First-principles data

* Ni(CH2CHCH2)(CH2CHCH)* on Si-terminated NiSi2(111): rev-vdW-DF2 closest Ni(ads)–Si(surf) contact 2.26 Å, minimum Ni-Ni bond length between adsorbate and surface 2.58 Å, closest C(ads)–Si(surf) contact 1.87 Å, r_max(Ni–C), adsorbate-internal bonds 2.21 Å, d_max(C-C) within the adsorbate 1.52 Å
* Ni(tmeda)Cl2 adsorbed on Ni/Si-terminated NiSi(111) precovered with 2.6 Si per nm², 1.54 nm² cell, tmeda: tetramethylethylenediamine: rev-vdW-DF2 (remark: an adsorbed state may be short-lived) closest Ni(ads)–Si(surf) contact 2.24 Å, closest Cl(ads)–Si(surf) contact 2.40 Å, closest Cl(ads)–Ni(surf) contact 2.48 Å, r_max(Ni–N), adsorbate-internal bonds 2.24 Å, r_max(C–N), adsorbate-internal bonds 1.48 Å, internal C-C bond length of the adsorbate 1.52 Å